Computed values

Compound	Symmetry	Case	Functional	Result
InGa3Se3S	#156	-	r2SCAN+D3(BJ)	harmonic average of the effective mass of holes over crystal directions 0.336 mₑ
Ti4VCN4	R3m	+0.75% biaxial strain in the (0001) plane	GGA-PBE	DOS near EF (about ±0.2 eV) 0.478 states/eV per atom; energy relative to the unstrained structure 1.777 meV per atom; ⟨σ∥⟩ (tension positive) 4.082 GPa